| crystal | space group | case | method | remark | result | measured |
|---|---|---|---|---|---|---|
| FeRh$_{5}$Ga$_{4}$ | P4/mmm, No. 123 | (101) face, slab thickness = 11.7 Å | HSE06 | doubtful: it includes the strain energy of another functional's geometry | specific surface energy 2.17 J/m² | - |
| Mn5Si3-type Y$_{5}$Si$_{3}$ | - | substitutional As on the Si site (As$_\text{Si}$), 1-in-12 replacement | r2SCAN | - | ΔE$_{sub}$ -1.43 eV | - |
| CsHSe | P2$_{1}$/m, No. 11 | (010) face, slab thickness = 11.1 Å | LDA | - | calculated VBM–CBM gap 2.37 eV | - |
| Cr3Si-type Mo$_{3}$Al | - | substitutional In on the Al site (In$_\text{Al}$), with 12.5% indium | r2SCAN | - | DOS near E$_{F}$ (about ±0.4 eV) 0.435 states/eV per atom | - |
| ZnMn$_{2}$Te$_{4}$ | I4$_{1}$/amd, No. 141 | substitutional Cd on the Zn site (Cd$_\text{Zn}$), 1-in-4 replacement | BLYP | - | DOS near E$_{F}$ (about ±0.4 eV) 0.494 states/eV per atom; spin polarisation in the vicinity of the Fermi level 48.47 %; total spin magnetic moment of the cell 31.64 μ_B; largest local spin magnetic moment μ$_{spin}$ 4.017 μ_B | - |
| La$_{6}$Al$_{2}$O | Fm$\bar{3}$m, No. 225 | neutral Al antisite on the La site (Al$_\text{La}$), simulation box of 36 atoms | r2SCAN | - | average outward displacement of the defect's nearest neighbors -0.673 Å; maximum host-atom displacement 0.673 Å | - |
| In$_{2}$Te$_{5}$(I) | - | - | GW (G0W0@r²SCAN) | - | calculated largest energy gap near the Fermi level 1.423 eV; calculated energy separation between the highest filled and lowest empty states 1.423 eV | - |
| Zr$_{3}$AuC | Cmcm, No. 63 | neutral Au antisite on the Zr site (Au$_\text{Zr}$) (14-fold site), pure-element reservoirs, 30-atom supercell | HSE06 | doubtful: it includes the strain energy of another functional's geometry | formation enthalpy 2.50 eV | - |
| ordered Zn$_{0.5}$Hg$_{0.5}$Pb$_{4}$Se$_{4}$Te | Amm2, No. 38 | - | GFN1-xTB (tight binding) | - | atomic volume 26.4 Å³ per atom | - |
| Rb$_{2}$MgZn$_{2}$Se$_{4}$ | C2/m, No. 12 | substitutional Cu on the Mg site (Cu$_\text{Mg}$), 1-in-4 replacement | SevenNet-l3i5 (machine-learned potential) | - | ΔE$_{sub}$ 2.69 eV | - |
| Heusler TaNi$_{2}$Al | - | (110) face, slab thickness = 8.4 Å | LDA | - | calculated VBM–CBM gap 0.00 eV | bulk TaNi2Al (Heusler, Fm-3m): band gap 0 eV (a metal, no gap) |
| ordered Ca$_{2}$AgIn$_{0.5}$Ga$_{0.5}$ | R$\bar{3}$m, No. 166 | substitutional Hg on the Ga site (Hg$_\text{Ga}$), 1-in-4 replacement | PBEsol | - | ΔE$_{sub}$ -0.37 eV | - |
| Zr$_{3}$Nb$_{2}$MoN$_{6}$ | P$\bar{6}$m2, No. 187 | substitutional O on the N site (O$_\text{N}$) (site 2 of 3), with 4.17% oxygen | r2SCAN | - | unit-cell parameter a 3.037 Å; c 16.80 Å; average distance from the dopant site to its 6 nearest neighbors 2.280 Å; relative change in volume per atom 0.103 % | - |
| Hg$_{2}$Zn$_{4}$S$_{3}$Se$_{3}$ | P3m1, No. 156 | substitutional Cd on the Hg site (Cd$_\text{Hg}$) (site 2 of 2), 1-in-8 replacement | MACE-MPA-0 (machine-learned potential) | - | ΔE$_{sub}$ -0.97 eV | - |
| YCuSi | P$\bar{6}$m2, No. 187 | neutral vacant Si site (Va$_\text{Si}$), simulation box of 36 atoms | BEEF-vdW | - | DOS near E$_{F}$ (about ±0.4 eV) 0.615 states/eV per atom | - |
| LiCrBr4 | P2/m | sheet, 3 layers | PBEsol+SOC | - | net spin moment 0.50 μ_B/atom | - |
| Mg$_{3}$TiRh$_{4}$ | P4/mmm, No. 123 | - | r2SCAN | - | DOS near E$_{F}$ (about ±0.4 eV) 0.377 states/eV per atom | - |
| LaScSe$_{2}$ | R$\bar{3}$m, No. 166 | (11$\bar{2}$0) face, slab thickness = 11.9 Å | PBEsol | - | specific surface energy 0.92 J/m² | - |
| In3NAsSb | Cm | neutral In vacancy (site 2 of 3), 36-atom cell | HSE03 | - | DOS near E$_{F}$ (about ±0.4 eV) 0.115 states/eV per atom | - |
| L12 MgPt$_{3}$ | - | neutral vacant Mg site (Va$_\text{Mg}$), simulation box of 32 atoms | PBEsol | - | DOS near E$_{F}$ (about ±0.4 eV) 0.784 states/eV per atom | - |
| Ti$_{3}$C$_{2}$O | C2/m, No. 12 | (010) face, slab thickness = 13.6 Å | r²SCAN+D3(BJ)-ATM | - | workfunction 3.04 eV | - |
| ordered ZnS$_{0.25}$Se$_{0.5}$Te$_{0.25}$ | R3m, No. 160 | (11$\bar{2}$0) face, slab thickness = 10.0 Å | HSE06 | - | calculated minimum direct energy gap 2.500 eV | - |
| Ta$_{4}$VMn$_{5}$ | P4/mmm, No. 123 | (101) face, slab thickness = 8.8 Å | r²SCAN+rVV10 | - | DOS near E$_{F}$ (about ±0.2 eV) 0.602 states/eV per atom | - |
| ZrS$_{2}$Br$_{2}$ | - | neutral vacant Zr site (Va$_\text{Zr}$) in a sheet, simulation box of 30 atoms | HISS | - | calculated largest energy gap near the Fermi level 2.553 eV; calculated energy separation between the highest filled and lowest empty states 0.229 eV | - |